DFT results

crystal, symmetry, system, functional, remark, isotropic ⁴⁵Sc hyperfine coupling a [MHz], axial ⁴⁵Sc hyperfine coupling b (A∥ = a + 2b) [MHz]
HfZrO4, Pc, "F on O's site next to Sc on Hf's site, polar orthorhombic phase, Hf and Zr in alternate (001) planes, charge +1, spin 1/2, on the O site with 2 Hf and 1 Zr at a mean 2.11 Å, about C1 symmetry, nucleus: Sc with 6 O at 2.07 to 2.25 Å and 1 F at 2.15 Å, part of the defect, 2.25 Å from the atom with the most spin", r²SCAN on HSE06 geometries, "transition-metal guests' couplings missed their lab check; a lower, rearranged state exists", -10.3, 0.82
w-aluminum nitride, -, "N self-interstitial complexed with a substitutional Sc impurity at the Al site, charge +1, spin 1, about Cs symmetry, nucleus: Sc with 6 N at 2.02 to 2.55 Å, part of the defect, 2.14 Å from the atom with the most spin", r²SCAN on HSE06 geometries, transition-metal guests' couplings missed their lab check, 0.51, 2.70